Computed values

Task: estimate the r²SCAN on HSE06 geometries result for a Cl–vacancy defect pair (ClC–VC) in 4H-silicon carbide (4H polytype, charge +2, spin 1/2, on the quasi-cubic site of C and the quasi-cubic site of C, about C1 symmetry, nucleus: C with 4 Si at 1.87 to 1.89 Å, 1.87 Å from the atom with the most spin, mean of 2 alike) (remark: in a test radical the isotropic part was over 25% off the all-electron value).
Answer: ¹³C isotropic hyperfine parameter a$_{iso}$ 31.1 MHz and dipolar part of the ¹³C hyperfine interaction, (A∥ − A$_{iso}$)/2 5.37 MHz